DFT results

| formula | symmetry | method | real permittivity ε′ at 633 nm | imaginary permittivity ε″ at 633 nm |
|---|---|---|---|---|
| SrMg3Au2 | P6/mmm, no. 191 | r²SCAN | -17 | 10 |
| Ca2Rh3CuAs4 | P-4m2 | r²SCAN | -5.5 | 8.9 |
| La5NiSn2 | Pbam, no. 55 | r²SCAN | 0.67 | 18 |
| TaRhSi | P21/m | r²SCAN | 11 | 29 |
| Y2ScZn6 | P6/mmm, no. 191 | r²SCAN | -6.7 | 12 |
| RhPd2Au | R-3m, no. 166 | r²SCAN | -15 | 23 |
| Ru2TaSi | I4/mmm, no. 139 | r²SCAN | 24 | 17 |
| Mg2Pd5Sb | Pbam | r²SCAN | -7.6 | 20 |